First-principles data

Q: What does r²SCAN give for LiScAuAl intermetallic [F-43m]?
A: The lattice parameter a is 6.401 Å, the D_calc is 6.986 g/cc and the average nearest-neighbour interatomic distance is 2.772 Å.

Q: What does r²SCAN give for the yttrium scandium indium nitride YScIn2N4 [I-4m2]?
A: The lattice parameter a is 4.733 Å, the unit-cell parameter c is 9.242 Å, the D_calc is 6.731 g/cc, the average nearest-neighbour interatomic distance is 2.279 Å, the shortest center-to-vertex distance in the N coordination polyhedron is 2.237 Å and the largest N–ligand distance in the first coordination shell is 2.384 Å.